DFT results

## LaY₂Lu₃O₉ in #8
DFT-r2SCAN results
a: 14.06 Å
unit cell dimension b: 3.472 Å
c: 8.626 Å